binary-encounter-Bethe (BEB) theory on G0W0 levels//ωB97X-D3(BJ) gives gaseous MoCpH2 (name: (cyclopentadienyl)dihydridomolybdenum) (remark: not checked against measurements) a rate coefficient for ionization by electron impact (Maxwell–Boltzmann distribution, k_BT_e = 2 eV) of 1e-15 m³/s, a rate coefficient for ionization by electron impact (Maxwell–Boltzmann distribution, k_BT_e = 3 eV) of 6.4e-15 m³/s, a rate coefficient for ionization by electron impact (Maxwell–Boltzmann distribution, k_BT_e = 5 eV) of 3.4e-14 m³/s and a rate coefficient for ionization by electron impact (Maxwell–Boltzmann distribution, k_BT_e = 10 eV) of 1.5e-13 m³/s.

DFT (PBEsol) predicts that the band of the Si-O stretch of O bonded to Hf and Si (mixed with the Hf-O stretch of O bonded to Hf and Si; one mode per cell) at the reacting site before the step O-HfI3* + H2O → O-HfI2(OH)* + HI (earlier: HfI4 binds at O-H and loses I as HI) on α-cristobalite SiO2(101) with 4.9 single silanols per nm² (1.6 nm² cell) (remark: not checked against measurements; rough, from few k-points) has an I$_{IR}$ per cell (in-plane, x + y) of 270 km/mol.

HSE06 on r2SCAN geometries gives an extra Ga atom in amorphous Ta3N5 (charge +3, Fermi level at mid-gap, mean over cells' lowest sites) (remark: not checked against measurements; a learned potential made the glass) an incorporation energy relative to an isolated Ga atom of -4.83 eV.

HSE06 on r2SCAN geometries gives GaP (F-43m) with Ge on 3.12% of the P sites (7.7×10²⁰ cm⁻³) (periodic array of neutral dopants, at the undoped r2SCAN lattice, no spin-orbit coupling) (remark: not checked against measurements) a dopant scattering strength for holes 0.27 eV from the band edge at scattering vector 0.58 Å⁻¹, as rms matrix element times cell volume of 120 eV Å³.

rev-vdW-DF2 predicts that Al(CH$_3$)$_3$ adsorbed on Al/Ni-terminated NiAl(110) precovered with 1.2 iPr-dad per nm² (1.64 nm² cell, iPr-dad: 1,4-diisopropyl-1,4-diazabutadiene) (remark: this method missed its lab check on clean surfaces; the clean surface's cell may differ in width) has a coverage-induced change in adsorption energy from the clean surface (positive if weaker) of -0.11 eV.

ωB97M-V//r2SCAN+rVV10 gives GeH$_4$ on clean GaAs(110) (non-dissociative adsorption, θ = 0.74 nm⁻²) (remark: the same calculation in r2SCAN+rVV10 missed its lab check) an adsorbate binding energy E$_b$ (more negative = stronger binding) of -0.39 eV.

DFT (PBEsol) gives Sb at the Σ9 (221)[1-10] symmetric tilt grain boundary in bcc Mo (one solute atom per 0.89 nm²) (remark: only its sign in r2SCAN was checked against measurements) a change in ideal work of separation per segregant atom, Rice-Wang thermodynamic model, segregant remaining at its as-fractured site (negative if embrittling) of -1.54 eV.

r2SCAN+rVV10 gives the ligand transfer F* + SiCl(CH3)3 → Cl* + SiF(CH3)3, which hands Cl to a top Al atom (originally bonded to 4 F and 2 O) on amorphous AlOF (1.39 nm² cell) (remark: not checked against measurements; one site of one small amorphous model; the starting site has a lower form) an adsorption energy of the reactant in the initial state, negative when bound of -0.68 eV, a ΔE (separated reactants → separated products) of -0.06 eV, a ΔE$_{rxn}$ (separated reactants → adsorbed products, before desorption) of -1.35 eV and a reaction energy of the product desorption step of 1.29 eV.

r2SCAN+rVV10 on rescaled rev-vdW-DF2 geometries gives one W atom filling a monovacancy 0.3 Å beneath the Ru(10$\bar{1}$1) surface (remark: the same calculation in rev-vdW-DF2 missed its lab check on pure metals) an E$_{sub}$ (W replacing Ru, solid W and Ru as references) of 0.08 eV and an E$_{seg}$ (vs. equivalent site 4.4 Å deep, negative when this site is preferred) of 0.30 eV.

r2SCAN ΔSCF on r2SCAN+rVV10 geometries predicts that a C atom (in C4H10AlO; bonded to 3 H and Al) of reacted AlMe2(OiPr) (split into C4H10AlO (on Ga and O) and CH3 (on Ga)) on pristine β-Ga$_2$O$_3$(010) (adsorbed at an areal density of 0.73/nm²) (remark: not checked against measurements; the surface is metastable, as it has a lower form; other products may be lower) has a C 1s XPS chemical shift vs. gas-phase DMAI (its C bonded to 3 H and Al) of -0.89 eV, an initial-state part of the C 1s shift (relative to C bonded to 3 H and Al in gaseous AlMe2(OiPr)) of 0.07 eV and a final-state contribution to the C 1s core-level binding-energy shift relative to C bonded to 3 H and Al in gas-phase AlMe2(OiPr) of -0.96 eV.

r2SCAN meta-GGA gives Y in fcc Cu at the Σ = 11 symmetric tilt boundary, GB plane (113), rotation axis [1$\bar{1}$0] (solute on the Cu site 2.2 Å away from the interface plane, boundary area of 0.85 nm² per solute atom) (remark: this method missed its lab check) an energy change on moving the solute from a substitutional site in bulk Cu to the segregation site of -0.16 eV.

DFT (PBEsol) predicts that the band of the O-H stretch of OH bonded to Al (one mode per cell) at the reacting site before the step O-H* + SiMe3(NMe2) → O-SiMe3* + HNMe2 on hydroxylated α-Al2O3(1-102), with 4.1 terminal OH and 4.1 bridging OH per nm² (1.2 nm² cell) (remark: such values missed their lab check in r2SCAN+rVV10) has a harmonic frequency of 3757 cm-1.